{"formula": "CuAuF5", "sg": "P-1", "xc": "r²SCAN", "electrons per atom (filled shells, Cu 3d)": 9.1, "band centre from the valence band top (filled shells, Cu 3d) [eV]": -2.08, "electrons per atom (filled shells, Au 5d)": 8.7, "band centre from the valence band top (filled shells, Au 5d) [eV]": -3.77, "electrons per atom (filled shells, F 2p)": 5.6, "band centre from the valence band top (filled shells, F 2p) [eV]": -4.10}
{"formula": "U4PuO10", "sg": "R-3m", "xc": "r2SCAN+U", "electrons per atom (filled shells, U 6d)": 1.4, "band centre from the Fermi level (filled shells, U 6d) [eV]": -5.41, "electrons per atom (filled shells, U 5f)": 2.7, "band centre from the Fermi level (filled shells, U 5f) [eV]": -1.56, "electrons per atom (filled shells, Pu 6d)": 1.2, "band centre from the Fermi level (filled shells, Pu 6d) [eV]": -5.11}
{"formula": "C24H30N4NiO2", "sg": "P-1", "xc": "r2SCAN+rVV10", "electrons per atom (filled shells, N 2p)": 3.3, "band centre from the valence band top (filled shells, N 2p) [eV]": -5.51, "electrons per atom (filled shells, H 1s)": 0.7, "band centre from the valence band top (filled shells, H 1s) [eV]": -6.22, "electrons per atom (filled shells, Ni 3d)": 8.5, "band centre from the valence band top (filled shells, Ni 3d) [eV]": -1.19}
{"formula": "Pb4Sn3WO13", "sg": "R3m", "xc": "r²SCAN", "electrons per atom (filled shells, Sn 5p)": 0.9, "band centre from the valence band top (filled shells, Sn 5p) [eV]": -4.11, "electrons per atom (filled shells, W 5d)": 3.0, "band centre from the valence band top (filled shells, W 5d) [eV]": -4.84, "electrons per atom (filled shells, O 2p)": 5.0, "band centre from the valence band top (filled shells, O 2p) [eV]": -2.63}
{"formula": "CsPtNpO6", "sg": "Imma", "xc": "r²SCAN", "electrons per atom (filled shells, Np 5f)": 3.6, "band centre from the Fermi level (filled shells, Np 5f) [eV]": -2.04, "electrons per atom (filled shells, O 2p)": 4.6, "band centre from the Fermi level (filled shells, O 2p) [eV]": -3.00}
{"formula": "C15H14BrCuN3O2", "sg": "P-1", "xc": "r2SCAN+rVV10", "electrons per atom (filled shells, N 2p)": 3.6, "band centre from the valence band top (filled shells, N 2p) [eV]": -5.17, "electrons per atom (filled shells, H 1s)": 0.7, "band centre from the valence band top (filled shells, H 1s) [eV]": -6.06, "electrons per atom (filled shells, Cu 3d)": 9.3, "band centre from the valence band top (filled shells, Cu 3d) [eV]": -2.27}
{"formula": "K5WO6", "sg": "C2/m", "xc": "r²SCAN", "electrons per atom (filled shells, K 3p)": 5.9, "band centre from the Fermi level (filled shells, K 3p) [eV]": -12.34, "electrons per atom (filled shells, W 5d)": 3.0, "band centre from the Fermi level (filled shells, W 5d) [eV]": -3.60, "electrons per atom (filled shells, O 2p)": 5.0, "band centre from the Fermi level (filled shells, O 2p) [eV]": -1.65}
{"formula": "Na4Li5(BO3)3", "sg": "C2/c", "xc": "r²SCAN", "electrons per atom (filled shells, B 2p)": 1.1, "band centre from the valence band top (filled shells, B 2p) [eV]": -4.08, "electrons per atom (filled shells, O 2p)": 5.2, "band centre from the valence band top (filled shells, O 2p) [eV]": -2.38}
{"formula": "CaFe2Al10", "sg": "Cmcm", "xc": "r²SCAN", "electrons per atom (filled shells, Fe 3d)": 7.1, "band centre from the Fermi level (filled shells, Fe 3d) [eV]": -1.85, "electrons per atom (filled shells, Al 3p)": 2.3, "band centre from the Fermi level (filled shells, Al 3p) [eV]": -4.03}
{"formula": "CaPdZn", "sg": "P-62m", "xc": "r²SCAN", "electrons per atom (filled shells, Pd 4d)": 9.7, "band centre from the Fermi level (filled shells, Pd 4d) [eV]": -3.13, "electrons per atom (filled shells, Zn 3d)": 10, "band centre from the Fermi level (filled shells, Zn 3d) [eV]": -7.28}
{"formula": "La3IrZn", "sg": "Fmmm", "xc": "r²SCAN", "electrons per atom (filled shells, Zn 3d)": 9.9, "band centre from the Fermi level (filled shells, Zn 3d) [eV]": -7.09}
{"formula": "SrCaGa", "sg": "C2/m", "xc": "r²SCAN", "electrons per atom (filled shells, Ga 4s)": 1.7, "band centre from the Fermi level (filled shells, Ga 4s) [eV]": -5.74, "electrons per atom (filled shells, Ga 4p)": 3.0, "band centre from the Fermi level (filled shells, Ga 4p) [eV]": -1.30}
{"formula": "La3Zn9Al2", "sg": "Immm", "xc": "r²SCAN", "electrons per atom (filled shells, La 5d)": 3.0, "band centre from the Fermi level (filled shells, La 5d) [eV]": -2.13, "electrons per atom (filled shells, La 4f)": 0.2, "band centre from the Fermi level (filled shells, La 4f) [eV]": -1.45, "electrons per atom (filled shells, Zn 3d)": 9.9, "band centre from the Fermi level (filled shells, Zn 3d) [eV]": -7.45}
{"formula": "CaGaAl", "sg": "Pnma", "xc": "r²SCAN", "electrons per atom (filled shells, Ga 4s)": 1.2, "band centre from the Fermi level (filled shells, Ga 4s) [eV]": -6.89, "electrons per atom (filled shells, Ga 4p)": 2.8, "band centre from the Fermi level (filled shells, Ga 4p) [eV]": -2.76, "electrons per atom (filled shells, Al 3p)": 2.3, "band centre from the Fermi level (filled shells, Al 3p) [eV]": -3.26}
{"formula": "HfZrBi", "sg": "I4mm", "xc": "r²SCAN", "electrons per atom (filled shells, Bi 6p)": 3.5, "band centre from the Fermi level (filled shells, Bi 6p) [eV]": -3.76}
{"formula": "C11H18N2O3S2", "sg": "P-1", "xc": "r2SCAN+rVV10", "electrons per atom (filled shells, C 2p)": 2.6, "band centre from the valence band top (filled shells, C 2p) [eV]": -5.74, "electrons per atom (filled shells, H 1s)": 0.6, "band centre from the valence band top (filled shells, H 1s) [eV]": -5.61, "electrons per atom (filled shells, O 2p)": 4.4, "band centre from the valence band top (filled shells, O 2p) [eV]": -4.63}